Computed values

| Crystal | Space group | System | Functional | Remark | Result | experiment |
|---|---|---|---|---|---|---|
| SrMg2N2 | P-3m1 | - | PET-OMAD-S (machine-learned potential) | - | E_form -0.81 eV/atom | - |
| Al4NAs3 | I-42m | - | r2SCAN | - | electron effective mass 0.20 mₑ | - |
| yttria | Pccn | (010) surface, 12.1 Å thick | PBE0@PBE | - | computed bandgap 4.51 eV | bulk Y2O3 (cubic, Ia-3): band gap = 5.6 eV |
| FeSi-type PtAl | - | - | PBE | - | near-Fermi-level density of states (DOS, window half-width ≈ 0.2 eV) 0.167 states/eV per atom | - |
| scandium aluminate | R3c | (11-20) surface, 10.2 Å thick | r²SCAN+D3(BJ) | - | surface formation energy 1.96 J/m^2 | - |
| Cd2ZnS3 | P3m1 | Hg(Cd) center (site 1 of 2), 1 in every 8 substituted | GLLB-SC | - | computed largest gap near EF 2.125 eV; computed HOMO-LUMO energy gap ΔEHL 2.125 eV | - |
| Mg5ZnO6 | C2/m | (100) surface, 12.7 Å film | LDA+U | doubtful: it includes the strain energy of another functional's geometry | surface formation energy 1.19 J/m^2 | - |
| WSeTe | P6_3mc | atomically thin sheet, number of layers: 1 | r²SCAN+rVV10 | doubtful | EA 4.13 eV | - |